DFT results

| Formula | Case | Functional | Remark | Result |
|---|---|---|---|---|
| CH3C(CH3)OH on Mo(110) | - | rev-vdW-DF2 | this method missed its lab check | ΔE_form with CH4, H2O and H2 gases as the energy reference 1.61 eV |
| CH3C(C)CHCCH3 on Ru(0001) | - | rev-vdW-DF2 | this method missed its lab check | formation energy referenced to gas-phase CH4 and H2 4.02 eV |
| hydrogen interstitial (H_i) in a-InGaZnO4 quenched at a rate of 3 K/ps | 5-site average, 2 In and 1 Zn neighboring the hydroxyl O, EF = EC, ½H2 reference | HSE06 | a learned potential made the glass; not checked against measurements | energy required to form the defect in charge state +1 -0.59 eV |
| N(CH3)2(ads) on Si-terminated MoSi2(112), tetragonal phase | - | r2SCAN+rVV10//rev-vdW-DF2 | the same calculation in rev-vdW-DF2 missed its lab check | ΔE_form with CH4, NH3 and H2 gases as the energy reference 0.79 eV |
| Si on Hf's site near the interface of amorphous HfO2 on amorphous InGaZnO4 | 2.5 Å into the amorphous HfO2 from interface 2, at a site bonded to 6 O, Fermi level at the VBM of amorphous InGaZnO4, against Si and hcp Hf | r²SCAN | one site in one model; includes a wider rearrangement of the stack; not checked against measurements | formation energy of the +2 charge state 1.52 eV; formation energy of the +1 charge state 2.35 eV; formation energy of the 0 charge state 2.49 eV |
| adsorbed CHCHC on Rh(111) with preadsorbed CH3C at 4.0 per nm² | slab cell with a surface area of 1.01 nm² | optB88-vdW//rev-vdW-DF2 | the same calculation in rev-vdW-DF2 missed its lab check on clean surfaces | formation energy referenced to gas-phase CH4 and H2 3.42 eV; adsorption energy penalty vs. the clean surface (positive = weaker binding) 0.20 eV |
| Cu(CF3C(O)CC(CF3)O) adsorbed on Cu(111) | - | rev-vdW-DF2 | this method missed its lab check | ΔEf (vs. Cu(s), H2O(g), CH4(g), HF(g), H2(g)) 10.60 eV |
| SiCl2N(CH3)2(ads) on CoSi2(110) with Co/Si termination | - | RPBE//rev-vdW-DF2 | the same calculation in rev-vdW-DF2 missed its lab check | formation energy w.r.t. CH4(g), NH3(g), SiH4(g), HCl(g) and H2(g) 0.35 eV |
| AlH(CH3)2I adsorbed on Al/Sc-terminated Al3Sc(111) | - | RPBE//rev-vdW-DF2 | the same calculation in rev-vdW-DF2 missed its lab check; some starts fell apart, so it may be short-lived | formation energy (reference phases: Al(s), CH4(g), HI(g), H2(g)) -0.32 eV |
| F on O's site in amorphous In-Ga-Zn oxide (In:Ga:Zn = 1:3:6) | at an O site originally bonded to Zn at 1.93 Å, Zn at 1.98 Å, Zn at 2.00 Å, Zn at 2.11 Å, Fermi level at the conduction band minimum, against ½F2 and ½O2 | r²SCAN | a learned potential made the glass; not checked against measurements; one site in one model | energy required to form the defect in charge state +1 -0.85 eV |